{"formula": "WSi2O6", "sg": "C2/c", "xc": "Boltzmann equation in r2SCAN+U", "remark": "without scattering by spins", "ratio of maximum to minimum directional lattice thermal conductivity at 300 K from the Boltzmann transport equation with r2SCAN+U": 1.83, "smallest principal value of the lattice thermal conductivity tensor at 300 K from the Boltzmann transport equation with r²SCAN+U [W/mK]": 4.22, "average lattice thermal conductivity at 300 K (r2SCAN+U) [W/mK]": 5.69}
{"formula": "WBO3", "sg": "C2/c", "xc": "Boltzmann equation in r2SCAN+U", "remark": "without scattering by spins", "ratio of maximum to minimum directional lattice thermal conductivity at 300 K from the Boltzmann transport equation with r2SCAN+U": 1.24, "smallest principal value of the lattice thermal conductivity tensor at 300 K from the Boltzmann transport equation with r²SCAN+U [W/mK]": 26.53, "κl,avg (300 K, phonon BTE, r2SCAN+U) [W/mK]": 29.11, "average lattice thermal conductivity at 300 K for a grain size of 20 nm (r2SCAN+U) [W/mK]": 5.5}
{"formula": "Ca2Cu3O5", "sg": "Cmmm", "xc": "Boltzmann equation in r2SCAN+U", "remark": "without scattering by spins", "ratio of maximum to minimum directional lattice thermal conductivity at 300 K from the Boltzmann transport equation with r2SCAN+U": 1.49, "smallest principal value of the lattice thermal conductivity tensor at 300 K from the Boltzmann transport equation with r²SCAN+U [W/mK]": 5.26, "average lattice thermal conductivity at 300 K (r2SCAN+U) [W/mK]": 6.30}
{"formula": "orthorhombic FeB₄O₇", "sg": "Cmcm", "xc": "Boltzmann equation in r2SCAN+U", "remark": "without scattering by spins", "ratio of maximum to minimum directional lattice thermal conductivity at 300 K from the Boltzmann transport equation with r2SCAN+U": 1.36, "smallest principal value of the lattice thermal conductivity tensor at 300 K from the Boltzmann transport equation with r²SCAN+U [W/mK]": 9.49, "average lattice thermal conductivity at 300 K (r2SCAN+U) [W/mK]": 10.9}
{"formula": "rhombohedral Mn₃Ag₄O₈", "sg": "R3̄m", "xc": "Boltzmann equation in r2SCAN+U", "remark": "without scattering by spins", "ratio of maximum to minimum directional lattice thermal conductivity at 300 K from the Boltzmann transport equation with r2SCAN+U": 1.35, "smallest principal value of the lattice thermal conductivity tensor at 300 K from the Boltzmann transport equation with r²SCAN+U [W/mK]": 11.82, "average lattice thermal conductivity at 300 K (r2SCAN+U) [W/mK]": 13.2}
{"formula": "triclinic SrCaCrP₂O₈", "sg": "P1̄", "xc": "Boltzmann equation in r2SCAN+U", "remark": "without scattering by spins", "ratio of maximum to minimum directional lattice thermal conductivity at 300 K from the Boltzmann transport equation with r2SCAN+U": 1.53, "smallest principal value of the lattice thermal conductivity tensor at 300 K from the Boltzmann transport equation with r²SCAN+U [W/mK]": 1.60, "average lattice thermal conductivity at 300 K (r2SCAN+U) [W/mK]": 2.00}
{"formula": "orthorhombic VMg₂O₃", "sg": "Fddd", "xc": "Boltzmann equation in r2SCAN+U", "remark": "without scattering by spins", "ratio of maximum to minimum directional lattice thermal conductivity at 300 K from the Boltzmann transport equation with r2SCAN+U": 1.32, "smallest principal value of the lattice thermal conductivity tensor at 300 K from the Boltzmann transport equation with r²SCAN+U [W/mK]": 20.24, "κl,avg (300 K, phonon BTE, r2SCAN+U) [W/mK]": 23.92, "average lattice thermal conductivity at 300 K for a grain size of 20 nm (r2SCAN+U) [W/mK]": 6.9}